First-principles data

Task: estimate the r2SCAN+rVV10 result for Hf(NEtMe)4 adsorbed on fluorinated bixbyite Y2O3(111), with 3.1 bridging F per nm² (coverage 0.52 per nm², intact).
Answer: q_ads (Bader, net) -0.08 e and vacuum level shift upon adsorption -0.12 eV

Q: What does rev-vdW-DF2 give for CH3C(O)2CHC(CH)O adsorbed on Ir(100)?
A: The total net Bader charge summed over the adsorbate atoms is -1.36 e, the work function shift on adsorption at 1 adsorbate per 1.19 nm² is -0.56 eV and the highest unscaled harmonic adsorbate frequency ω_max is 3044 cm-1.

Task: estimate the rev-vdW-DF2 result for CH₂CCH on a tetragonal MoSi₂(110) surface terminated by both Mo and Si atoms.
Answer: total net Bader charge summed over the adsorbate atoms -1.74 e, work function shift on adsorption at 1 adsorbate per 1.25 nm² -0.14 eV and highest unscaled harmonic adsorbate frequency ω_max 3069 cm-1

Q: What does rev-vdW-DF2 give for HCOO adsorbed on Ru(0001) precovered with 5.9 O per nm² (1.02 nm² cell)?
A: The total net Bader charge summed over the adsorbate atoms is -0.53 e, the adsorption-induced work function shift Δφ is -0.28 eV and the highest unscaled harmonic adsorbate frequency ω_max is 2975 cm-1.

Q: What does r2SCAN+rVV10 give for Br adatom on H-terminated Si(111) (one H per top-layer Si atom) (coverage of 0.87 nm⁻²) (remark: some Bader basins are ill defined)?
A: The q_ads (Bader, net) is -0.67 e.

Task: estimate the rev-vdW-DF2 result for Al(CH3)2 adsorbed on Al/Ni-terminated NiAl(110) precovered with 1.2 iPr-dad per nm² (1.64 nm² cell, iPr-dad: 1,4-diisopropyl-1,4-diazabutadiene).
Answer: total net Bader charge summed over the adsorbate atoms 0.43 e, adsorption-induced work function shift Δφ 0.10 eV and highest unscaled harmonic adsorbate frequency ω_max 2996 cm-1

Q: What does rev-vdW-DF2 give for the cyclo[CH(O)CHCHCHCH] surface species on rhodium (100)?
A: The total net Bader charge summed over the adsorbate atoms is -0.57 e, the work function shift on adsorption at 1 adsorbate per 1.16 nm² is -0.73 eV and the highest unscaled harmonic adsorbate frequency ω_max is 3076 cm-1.

Q: What does rev-vdW-DF2 give for Al(N(CH3)2)3 adsorbed on Al/Sc-terminated Al3Sc(111) precovered with 6.9 Cl per nm² (2.03 nm² cell) (remark: the layer rearranges into a higher form than its reference, and a lower one may exist)?
A: The total net Bader charge summed over the adsorbate atoms is -0.30 e, the adsorption-induced work function shift Δφ is -0.41 eV and the highest unscaled harmonic adsorbate frequency ω_max is 3063 cm-1.

Q: What does rev-vdW-DF2 give for SiH2CH3 adsorbed on Si-terminated NiSi2(111) precovered with 15.6 Si per nm² (1.15 nm² cell) (remark: the surface itself rearranges; the layer rearranges into a lower form than its reference)?
A: The total net Bader charge summed over the adsorbate atoms is 0.20 e, the adsorption-induced work function shift Δφ is -0.48 eV and the highest unscaled harmonic adsorbate frequency ω_max is 3022 cm-1.

Task: estimate the rev-vdW-DF2 result for SiH3SiH2 adsorbed on Ni/Si-terminated NiSi(111) precovered with 0.6 iPr-dad per nm² (1.54 nm² cell, iPr-dad: 1,4-diisopropyl-1,4-diazabutadiene).
Answer: total net Bader charge summed over the adsorbate atoms -0.07 e, adsorption-induced work function shift Δφ 0.11 eV and highest unscaled harmonic adsorbate frequency ω_max 2141 cm-1

Task: estimate the rev-vdW-DF2 result for atomic Ni adsorbed on Ni-terminated δ-Ni2Si(100) (axes b < a < c) precovered with 1.9 PF3 per nm² (supercell area of 1.05 nm²).
Answer: total net Bader charge summed over the adsorbate atoms -0.07 e, adsorption-induced work function shift Δφ -0.04 eV and highest unscaled harmonic adsorbate frequency ω_max 207 cm-1

Q: What does rev-vdW-DF2 give for CH3 adsorbed on Si-terminated IrSi(011) (axes b < a < c) precovered with 2.5 CH2CHCH2 per nm² (supercell area of 1.57 nm²) (remark: the layer rearranges into a higher form than its reference, and a lower one may exist)?
A: The total net Bader charge summed over the adsorbate atoms is -0.65 e, the adsorption-induced work function shift Δφ is -0.11 eV and the highest unscaled harmonic adsorbate frequency ω_max is 3004 cm-1.